First-principles data

Compound  Space group  Functional  Result
Y2Ru3Ge5  Ibam  DFT-r2SCAN  interband ε2 (0.5 eV) 29; interband ε2 (0.75 eV) 32; interband ε2 (1 eV) 26; interband ε2 (1.25 eV) 19; interband ε2 (1.5 eV) 18; interband ε2 (2 eV) 15
HfNb2B6  P6/mmm  DFT-r2SCAN  interband ε2 (0.5 eV) 80; interband ε2 (0.75 eV) 37; interband ε2 (1 eV) 28; interband ε2 (1.25 eV) 23; interband ε2 (1.5 eV) 20; interband ε2 (2 eV) 13
Mg4RhAu3  P4/mmm  DFT-r2SCAN  interband ε2 (0.5 eV) 75; interband ε2 (0.75 eV) 55; interband ε2 (1 eV) 53; interband ε2 (1.25 eV) 38; interband ε2 (1.5 eV) 27; interband ε2 (2 eV) 13
Rh3PdZn4  P4/mmm  DFT-r2SCAN  interband ε2 (0.5 eV) 38; interband ε2 (0.75 eV) 23; interband ε2 (1 eV) 19; interband ε2 (1.25 eV) 15; interband ε2 (1.5 eV) 15; interband ε2 (2 eV) 15
Cu2HfAl  P6_3/mmc  DFT-r2SCAN  interband ε2 (0.5 eV) 14; interband ε2 (0.75 eV) 18; interband ε2 (1 eV) 19; interband ε2 (1.25 eV) 19; interband ε2 (1.5 eV) 21; interband ε2 (2 eV) 21
YZnF6  Fm-3m  DFT-r2SCAN  interband ε2 (3 eV) 1.2; interband ε2 (5 eV) 0.00
NbV4W  F-43m  DFT-r2SCAN  interband ε2 (3 eV) 20; interband ε2 (5 eV) 19
Nb5Ru6Sn  Immm  DFT-r2SCAN  interband ε2 (3 eV) 31; interband ε2 (5 eV) 14